r2SCANh run on Ca8PtGe15O40 (Pm) finished: computed energy band gap = 2.74 eV
HSE06 run on Ga₂P₂HCl (Pmn2₁, orthorhombic) finished: computed energy band gap = 2.84 eV
r2SCAN run on Li₂Sr₄(O₂)₅ (P2₁/c, monoclinic) finished: computed energy band gap = 3.64 eV
HSEsol run on Mg₁₁Cd₆Zn₁₂GeSe₃₀ (P1, triclinic) finished: computed energy band gap = 1.33 eV
G0W0 with spin-orbit coupling run on Ca₃PbSe₄ (P2/c, monoclinic) finished: computed energy band gap = 3.34 eV
GW (G₀W₀@r2SCAN) run on AlP (P-3m1) finished: computed energy band gap = 1.81 eV [experiment: AlP (phase not stated): band gap = 2.5 eV (at 0 or 4 K)]
HSE06 run on NdGaO₃ (Pnma, orthorhombic) (remark: 4f levels left out) finished: computed energy band gap = 5.55 eV [experiment: band gap = 3.8 eV (single crystal)]
DD-r2SCANH with spin-orbit coupling run on CsPaS3 (Pm-3m) finished: computed energy band gap = 1.97 eV
HSE06 run on CaH3IO6 (R3) finished: computed energy band gap = 4.77 eV
r2SCANh run on Tl2Cd27Be6S35 (P1) finished: computed energy band gap = 1.04 eV
r2SCAN+rVV10 run on Sb₃AsS₆ (P2₁, monoclinic), no spin finished: computed energy band gap = 1.49 eV
r2SCAN run on Zr₆Hg₆C₅ (P3̄m1, trigonal) finished: computed energy band gap = 0.00 eV
r2SCAN run on Li₆O₂Te (Fd3̄m, cubic) finished: computed energy band gap = 3.94 eV
HSE06 run on GeSi9 (I-4) finished: computed energy band gap = 1.12 eV
HSE06 run on LiAl₅O₂N₄ (Pmc2₁, orthorhombic) finished: computed energy band gap = 5.48 eV
HSE06 run on Li2PbTeO6 (Pnn2) finished: computed energy band gap = 2.69 eV